{"compound": "MoOCl3(ads) → MoOCl2(ads) + Cl(ads) on Mo(110) at a NH precoverage of 10.7 nm⁻²", "system": "1.12 nm² cell", "method": "rev-vdW-DF2", "remark": "this method missed its lab check on clean surfaces' barriers; the layer rearranges into a higher form than its reference, and a lower one may exist", "energy of the transition state relative to the gas-phase reactant [eV]": -2.55, "energy of the transition state less that on the clean surface, both relative to the gas [eV]": 2.61}
{"compound": "reaction Ru(hfac)2(CO)2* → Ru(CF3C(O)CC(CF3)O)(hfac)(CO)2* + H* on Ru(0001) precovered with 5.0 O per nm²", "system": "1.59 nm² cell, hfac: hexafluoroacetylacetonate", "method": "rev-vdW-DF2", "remark": "this method missed its lab check on clean surfaces' barriers; the barrier may be too high, as the path starts above the reactants' lowest state; any barrier to entering the layer is left out", "energy of the transition state relative to the gas-phase reactant [eV]": -0.89}
{"compound": "the reaction HCOOH* → HCO* + OH* on Ir(211) precovered with 1.6 (MeCp) per nm²", "system": "1.82 nm² cell", "method": "rev-vdW-DF2", "remark": "this method missed its lab check on clean surfaces' barriers; any barrier to entering the layer is left out", "energy of the transition state relative to the gas-phase reactant [eV]": -0.63}
{"compound": "dissociation of adsorbed HCOOH to adsorbed HCO and OH on the Rh(211) surface with CH2CHCH2 preadsorbed at a coverage of 2.8 nm⁻²", "system": "1.07 nm² cell", "method": "r²SCAN+rVV10//rev-vdW-DF2", "remark": "the same calculation in rev-vdW-DF2 missed its lab check on clean surfaces' barriers; the layer rearranges into a higher form than its reference, and a lower one may exist; any barrier to entering the layer is left out; the slab's lower magnetic state isn't used", "energy of the transition state relative to the gas-phase reactant [eV]": -0.27}
{"compound": "reaction Cu(hfac)2* → Cu(CF3C(O)CC(CF3)O)(hfac)* + H* on Al-terminated θ-CuAl2(001) precovered with 10.9 H per nm²", "system": "1.83 nm² cell, hfac: hexafluoroacetylacetonate", "method": "r²SCAN+rVV10//rev-vdW-DF2", "remark": "the same calculation in rev-vdW-DF2 missed its lab check on clean surfaces' barriers; the barrier may be too high, as the path starts above the reactants' lowest state; the surface itself rearranges; the layer rearranges into a higher form than its reference, and a lower one may exist; a lower path, on which other bonds change too, may exist; further bonds break past the saddle", "energy of the transition state relative to the gas-phase reactant [eV]": -0.91, "energy of the transition state less that on the clean surface, both relative to the gas [eV]": 3.00}
{"compound": "bond scission in SiHCl3* giving SiHCl2* + Cl* on Si-terminated tetragonal MoSi2(112) after adsorption of an additional 16.9 Si atoms nm⁻²", "system": "1.24 nm² cell", "method": "optB88-vdW//rev-vdW-DF2", "remark": "the same calculation in rev-vdW-DF2 missed its lab check on clean surfaces' barriers; the layer has a lower arrangement that the search missed; the surface itself rearranges; counts from the reactant's rearranged layer; the top may be too high, as its layer is in a higher form than the reactant's", "energy of the transition state relative to the gas-phase reactant [eV]": 0.08, "energy of the transition state less that on the clean surface, both relative to the gas [eV]": -0.07}
{"compound": "reaction Pt(CH3)2(CO)2* → Pt(CH3)(CO)2* + CH3* on Si-terminated PtSi(011) (axes b < a < c) precovered with 15.8 Si per nm²", "system": "1.58 nm² cell", "method": "rev-vdW-DF2", "remark": "this method missed its lab check on clean surfaces' barriers; the barrier may be too high, as the path starts above the reactants' lowest state; the surface itself rearranges; the search may have missed a lower arrangement of the layer", "energy of the transition state relative to the gas-phase reactant [eV]": -0.45, "energy of the transition state less that on the clean surface, both relative to the gas [eV]": 0.61}